Relaxed structures from a DFT study of the reaction Ir(cod)(Cp)* → Ir(cyclo[CCHCHCHCH])(cod)* + H* on Ir(111) precovered with 5.6 NH per nm²

They can include metastable forms and reference structures, such as a clean host or a free molecule. Learned potentials proposed many of the starting structures, and made any amorphous part.

A slab (H9Ir150N9), relaxed in rev-vdW-DF2 with the first 100 atoms held:
168
Lattice="13.643 0 0 -6.8215 11.8152 0 0 0 32.5" pbc="T T F"
Ir 1.364 0.788 6
Ir 4.093 0.788 6
Ir 6.821 0.788 6
Ir 9.55 0.788 6
Ir 12.279 0.788 6
Ir 0 3.151 6
Ir 2.729 3.151 6
Ir 5.457 3.151 6
Ir 8.186 3.151 6
Ir 10.914 3.151 6
Ir -1.364 5.514 6
Ir 1.364 5.514 6
Ir 4.093 5.514 6
Ir 6.822 5.514 6
Ir 9.55 5.514 6
Ir -2.729 7.877 6
Ir 0 7.877 6
Ir 2.729 7.877 6
Ir 5.457 7.877 6
Ir 8.186 7.877 6
Ir -4.093 10.24 6
Ir -1.364 10.24 6
Ir 1.364 10.24 6
Ir 4.093 10.24 6
Ir 6.822 10.24 6
Ir 0 0 8.228
Ir 2.729 0 8.228
Ir 5.457 0 8.228
Ir 8.186 0 8.228
Ir 10.914 0 8.228
Ir -1.364 2.363 8.228
Ir 1.364 2.363 8.228
Ir 4.093 2.363 8.228
Ir 6.822 2.363 8.228
Ir 9.55 2.363 8.228
Ir -2.729 4.726 8.228
Ir 0 4.726 8.228
Ir 2.729 4.726 8.228
Ir 5.457 4.726 8.228
Ir 8.186 4.726 8.228
Ir -4.093 7.089 8.228
Ir -1.364 7.089 8.228
Ir 1.364 7.089 8.228
Ir 4.093 7.089 8.228
Ir 6.821 7.089 8.228
Ir -5.457 9.452 8.228
Ir -2.729 9.452 8.228
Ir 0 9.452 8.228
Ir 2.729 9.452 8.228
Ir 5.457 9.452 8.228
Ir 0 1.575 10.456
Ir 2.729 1.575 10.456
Ir 5.457 1.575 10.456
Ir 8.186 1.575 10.456
Ir 10.914 1.575 10.456
Ir -1.364 3.938 10.456
Ir 1.364 3.938 10.456
Ir 4.093 3.938 10.456
Ir 6.822 3.938 10.456
Ir 9.55 3.938 10.456
Ir -2.729 6.301 10.456
Ir 0 6.301 10.456
Ir 2.729 6.301 10.456
Ir 5.457 6.301 10.456
Ir 8.186 6.301 10.456
Ir -4.093 8.665 10.456
Ir -1.364 8.665 10.456
Ir 1.364 8.665 10.456
Ir 4.093 8.665 10.456
Ir 6.821 8.665 10.456
Ir -5.457 11.027 10.456
Ir -2.729 11.027 10.456
Ir 0 11.027 10.456
Ir 2.729 11.027 10.456
Ir 5.457 11.027 10.456
Ir 1.364 0.788 12.684
Ir 4.093 0.788 12.684
Ir 6.821 0.788 12.684
Ir 9.55 0.788 12.684
Ir 12.279 0.788 12.684
Ir 0 3.151 12.684
Ir 2.729 3.151 12.684
Ir 5.457 3.151 12.684
Ir 8.186 3.151 12.684
Ir 10.914 3.151 12.684
Ir -1.364 5.514 12.684
Ir 1.364 5.514 12.684
Ir 4.093 5.514 12.684
Ir 6.822 5.514 12.684
Ir 9.55 5.514 12.684
Ir -2.729 7.877 12.684
Ir 0 7.877 12.684
Ir 2.729 7.877 12.684
Ir 5.457 7.877 12.684
Ir 8.186 7.877 12.684
Ir -4.093 10.24 12.684
Ir -1.364 10.24 12.684
Ir 1.364 10.24 12.684
Ir 4.093 10.24 12.684
Ir 6.822 10.24 12.684
Ir 0.002 0.001 14.904
Ir 2.73 0.005 14.906
Ir 5.456 -0.001 14.892
Ir 8.182 0.006 14.902
Ir -1.362 2.371 14.904
Ir 1.358 2.369 14.92
Ir 4.094 2.369 14.894
Ir 6.817 2.374 14.91
Ir 9.558 2.36 14.896
Ir 0.005 4.716 14.907
Ir 2.734 4.731 14.891
Ir 5.464 4.732 14.936
Ir 8.185 4.735 14.888
Ir 10.905 4.72 14.909
Ir -1.361 7.079 14.916
Ir 1.361 7.087 14.914
Ir 4.092 7.08 14.923
Ir 6.825 7.09 14.891
Ir 9.55 7.087 14.896
Ir 2.729 9.449 14.907
Ir 8.179 9.445 14.907
Ir -2.736 9.45 14.892
Ir -0.002 9.454 14.885
Ir 5.459 9.46 14.895
Ir 4.087 11.811 14.897
Ir 5.455 1.512 17.067
Ir -0.007 1.565 17.141
Ir 2.712 1.57 17.117
Ir 8.203 1.573 17.11
Ir 10.915 1.56 17.136
Ir -1.395 3.931 17.148
Ir 9.555 3.902 17.134
Ir -2.795 6.326 17.141
Ir 2.705 6.34 17.121
Ir -1.368 8.669 17.079
Ir 1.351 8.687 17.132
Ir 4.096 8.679 17.108
Ir 6.796 8.702 17.142
Ir -5.449 11.015 17.138
Ir 2.71 11.027 17.138
Ir 5.444 11.038 17.133
Ir 4.113 3.905 17.157
Ir 8.246 6.343 17.18
Ir -0.021 6.374 17.247
Ir -4.106 8.619 17.154
Ir -2.696 11.047 17.157
Ir -0.059 11.046 17.166
Ir 1.33 3.871 17.302
Ir 6.763 3.888 17.279
Ir 5.365 6.272 17.28
N 12.269 0.785 18.421
N 8.233 3.084 18.43
N -1.468 5.512 18.405
N 1.398 5.563 18.433
N 6.875 5.557 18.407
N 5.422 7.961 18.431
N -4.074 10.225 18.389
N 1.33 10.26 18.406
N 2.808 3.07 18.452
H 12.261 0.774 19.444
H -1.472 5.509 19.429
H 6.882 5.56 19.433
H -4.078 10.228 19.412
H 1.34 10.258 19.429
H 2.82 3.032 19.475
H 8.257 3.059 19.454
H 1.414 5.588 19.457
H 5.406 7.995 19.454
